[DFT (r2SCAN)] Sc8NiIn23 (P4/mmm): bulk modulus = 69 GPa
[DFT (r2SCAN)] Th5PSe4 (I4/mmm): bulk modulus = 107 GPa
[r2SCAN+rVV10] LaZn3In (Cmme): bulk modulus = 76 GPa
[r2SCAN+rVV10] Cu16Hg7RhSi8Te24S8 (Cm): bulk modulus = 61 GPa
[r2SCAN+rVV10] Zn3TeSe2 (Cc): bulk modulus = 62 GPa
[DFT (r2SCAN)] Zr5PdSb3 (P6_3/mcm): bulk modulus = 125 GPa
[DFT (r2SCAN)] ZrPt2In7 (I4/mmm): bulk modulus = 97 GPa
[r2SCAN+rVV10] Sc6Sn2O (Fm-3m): bulk modulus = 87 GPa
[DFT (r2SCAN)] Nb7Ni6 (R-3m): bulk modulus = 207 GPa
[DFT (r2SCAN)] TlSn2Te3 (P-3m1): bulk modulus = 36 GPa
[DFT (PBEsol)] hexagonal Pd2Si: bulk modulus = 204 GPa
[r2SCAN+rVV10] LaMnSb2 (P4/nmm): bulk modulus = 66 GPa
[DFT (r2SCAN)] Hf4N3 (C2/m): bulk modulus = 232 GPa
[DFT (r2SCAN)] DyMnOs (Cmcm): bulk modulus = 133 GPa
[DFT (r2SCAN)] Ti3PdO (Cmcm): bulk modulus = 179 GPa
[DFT (r2SCAN)] Sc3AgS (Pnma): bulk modulus = 82 GPa
[r2SCAN+rVV10] In2AlN3 (I-4m2): bulk modulus = 164 GPa
[r2SCAN+U] Sc2Ti2O7 (Fd-3m): bulk modulus = 210 GPa
[DFT (r2SCAN)] CaHf4N5 (R-3m): bulk modulus = 235 GPa
[DFT (r2SCAN)] ZrNb3Al2C2 (P3m1): bulk modulus = 171 GPa
[DFT (r2SCAN)] Ag3SnP7 (P21/m): bulk modulus = 73 GPa
[DFT (r2SCAN)] RbCuHfS3 (Cmcm): bulk modulus = 45 GPa
[DFT (r2SCAN)] Nd2BiO (P4/nmm): bulk modulus = 79 GPa
[DFT (r2SCAN)] La4PdIn12 (Im-3m): bulk modulus = 62 GPa
[r2SCAN+rVV10] ZnInAlSe4 (I-4): bulk modulus = 42 GPa
[r2SCAN+rVV10] AgW7Se16 (Cm): bulk modulus = 44 GPa
[DFT (r2SCAN)] Sr2Cu3Ge5 (Ibam): bulk modulus = 76 GPa
[DFT (r2SCAN)] TaNiP (Pnma): bulk modulus = 248 GPa
[r2SCAN+rVV10] BaRh2Zn3 (P6/mmm): bulk modulus = 98 GPa
[DFT (PBEsol)] Y3Ga5O12 garnet: bulk modulus = 169 GPa [measured: bulk modulus 175 GPa (garnet, single crystal, from measured elastic constants, Brillouin scattering)]
[r2SCAN+rVV10] InSbSe3 (Pnma): bulk modulus = 30 GPa
[DFT (r2SCAN)] Ca6Sn2O (Fm-3m): bulk modulus = 44 GPa